{"formula": "ordered Sn0.5Si2Ge1.5C", "sg": "Imm2", "xc": "PET-MAD-S 1.6 (machine-learned potential)", "formation energy [eV per atom]": 0.3}
{"formula": "TiZrTaSe6", "sg": "P3m1", "case": "+0.75% equibiaxial strain in (0001)", "xc": "rVV10", "volume [Å³ per atom]": 24}
{"formula": "Co2Ga2Ge", "sg": "P-3m1", "xc": "r2SCAN", "lowest optical phonon at the zone centre (negative if imaginary) [cm⁻¹]": 143.6}
{"formula": "Sc3AsS2", "sg": "P-3m1", "xc": "LDA+SOC", "density of states within about 0.2 eV of the Fermi level [states/eV per atom]": 0.469}
{"formula": "dipotassium diselenide", "sg": "Immm", "xc": "BEEF-vdW", "volume [Å³ per atom]": 39}
{"formula": "Ba2IrAuN", "sg": "P4/mmm", "xc": "WC", "density of states within about 0.2 eV of the Fermi level [states/eV per atom]": 0.402}
{"formula": "phosphorus mononitride", "sg": "P1", "xc": "PET-OMat-S+D3(BJ) (machine-learned potential)", "volume [Å³ per atom]": 20}
{"formula": "B4PAsSb2", "sg": "I-42m", "xc": "TM", "mean electron effective mass [electron masses]": 0.31}